First-principles data

tetragonal Co1 Sc2 Si2 in P4/mbm, tetragonal, neutral V(Si), 30 atoms per supercell; r²SCAN; D(E) averaged from about 0.4 eV below to about 0.4 eV above E_F: 0.746 states/eV per atom
tetragonal Ag2 Al2 Ca1 in P4/nmm, tetragonal; BEEF-vdW; D(E) averaged from about 0.4 eV below to about 0.4 eV above E_F: 0.500 states/eV per atom
tetragonal Co1 Ga1 Pd1 Ti1 in I-4m2, tetragonal; HSEsol (remark: doubtful: the average over energy may be far from the value at the Fermi level itself, and can even change the other way); D(E) averaged from about 0.4 eV below to about 0.4 eV above E_F: 0.207 states/eV per atom
rhombohedral In4 Mg1 Mn1 S8 in R3m, rhombohedral, Sn(In) (4-fold site), 1 in every 8 substituted; r²SCAN (remark: not the ground state); D(E) averaged from about 0.4 eV below to about 0.4 eV above E_F: 0.090 states/eV per atom; DOS spin polarization near E_F: 44.22 %; total spin moment per cell: 9.061 Bohr magnetons; maximum local spin moment: 4.376 Bohr magnetons
cubic Fe4 Hf1 Pd1 in F-43m, cubic, neutral Hf(Fe), 24 atoms per supercell; r²SCAN; D(E) averaged from about 0.4 eV below to about 0.4 eV above E_F: 0.710 states/eV per atom; DOS spin polarization near E_F: -44.76 %; total spin moment per cell: 33.82 Bohr magnetons; maximum local spin moment: 2.638 Bohr magnetons
cubic Pd7 Sn1 in Fm-3m, cubic, As(Sn), 1 in every 4 substituted; r²SCAN; D(E) averaged from about 0.4 eV below to about 0.4 eV above E_F: 1.096 states/eV per atom
tetragonal Au1 Be12 in I4/mmm, tetragonal; optB86b-vdW; D(E) averaged from about 0.4 eV below to about 0.4 eV above E_F: 0.234 states/eV per atom
trigonal Fe1 Si2 Zr6 in P31m, trigonal, neutral V(Si), 27 atoms per supercell; PBEsol; D(E) averaged from about 0.4 eV below to about 0.4 eV above E_F: 1.070 states/eV per atom
tetragonal Al6 Co1 Cu2 Ni3 in P4mm, tetragonal, Hg(Al) (site 2 of 6), 16.7% Hg substitution; PBEsol+SOC; D(E) averaged from about 0.4 eV below to about 0.4 eV above E_F: 0.380 states/eV per atom; total spin moment per cell: 0.282 Bohr magnetons; maximum local spin moment: 0.305 Bohr magnetons; maximum on-site orbital magnetic moment (absolute value): 0.014 Bohr magnetons
NbW3Mo2C3 in P3m1, Mn substituting for Nb, 1 in 4; r²SCAN; D(E) averaged from about 0.4 eV below to about 0.4 eV above E_F: 0.452 states/eV per atom
PdCoIn4 in P4/mmm; r²SCAN; D(E) averaged from about 0.4 eV below to about 0.4 eV above E_F: 0.580 states/eV per atom; G_VRH: 33.98 GPa; Young's modulus (Voigt–Reuss–Hill average): 90.98 GPa; C11: 137.7 GPa; C12: 72.43 GPa; C13: 72.18 GPa
orthorhombic TiNiSi in Pnma; LDA; D(E) averaged from about 0.4 eV below to about 0.4 eV above E_F: 0.555 states/eV per atom
tetragonal Au2 In3 Sn1 in P-4m2, tetragonal, neutral In(Au), 24 atoms per supercell; PBEsol; D(E) averaged from about 0.4 eV below to about 0.4 eV above E_F: 0.350 states/eV per atom
hexagonal Ni1 Sb3 Zr5 in P6₃/mcm, hexagonal, Co(Ni), 16.7% Co substitution; HSE06; D(E) averaged from about 0.4 eV below to about 0.4 eV above E_F: 0.492 states/eV per atom
triclinic Pt7 Sc3 Si4 in P-1, triclinic, Zr(Sc) (16-fold site), 1 in every 6 substituted; r²SCAN; D(E) averaged from about 0.4 eV below to about 0.4 eV above E_F: 0.470 states/eV per atom
cubic Ba4 Pd3 in I-43d, cubic, Ni(Pd), 1 in every 12 substituted; HSE06; D(E) averaged from about 0.4 eV below to about 0.4 eV above E_F: 0.489 states/eV per atom